First-principles data

rhombohedral Mg2CdZnS4 in R-3m, No. 166 was studied in HSE03, where its calculated widest gap near the Fermi level equals 2.143 eV and its calculated gap between filled and empty levels equals 2.143 eV. Within LDA, rhombohedral Ga3P3H2 in R3m, No. 160 is found to have a volume of 16.6 Å³ per atom. Within PBEsol, the (10-10) facet of hexagonal Re3Co in P63/mmc, No. 194 (film thickness 9.2 Å) is found to have a density of states within about 0.2 eV of the Fermi level of 0.856 states/eV per atom. Sn substituting for In (site 1 of 2) in In2Ga3N5 in R3m (25% Sn) was studied in PBEsol, where its lattice constant a equals 3.308 Å, its lattice constant c equals 41.27 Å, its mean distance from the doped site to its 4 nearest neighbours equals 2.139 Å and its change in volume per atom equals 0.428 %. Within PBE, orthorhombic NiCuAl in Imm2, No. 44 is found to have a transverse speed of sound in a polycrystal of 2.602 km/s and an elastic Debye temperature of 378.9 K. Within MACE-MPA-0 (machine-learned potential), HfNi2GaAs in I4mm is found to have an elastic constant C44 of 50.41 GPa. The (010) facet of orthorhombic Li2TaNbO6 in Amm2, No. 38 (film thickness 6.6 Å) was studied in PBE, where its electron affinity equals 3.68 eV. Within SevenNet-l3i5+D3(BJ) (machine-learned potential), the (010) surface of BGaAlP3 in Imm2 (5.4 Å film) is found to have a surface energy of 1.23 J/m². Within PBEsol, the (100) surface of Co2GeSi in C2/m (17.3 Å film) is found to have a density of states within about 0.2 eV of the Fermi level of 0.623 states/eV per atom. Within r2SCAN, Ga replacing Hg (site 1 of 2) in tetragonal Hg5In2Te8 in I-4m2, No. 119 (on 1 of 10 sublattice sites) (remark: doubtful: it includes the strain energy of another functional's geometry) is found to have a substitution energy of -0.07 eV. Within PET-OMat-S (machine-learned potential), the (111) facet of cubic MgIn3 in Pm-3m, No. 221 (film thickness 5.4 Å) is found to have a surface energy of 0.38 J/m². Within MACE-MPA-0 (machine-learned potential), rhombohedral YAlO3 in R32, No. 155 is found to have a shear modulus (Hill average) of 75.20 GPa, a Young's modulus (Hill average) of 197.1 GPa, an elastic constant C11 of 305.6 GPa, an elastic constant C12 of 140.6 GPa, an elastic constant C13 of 114.1 GPa and an elastic constant C33 of 234.0 GPa.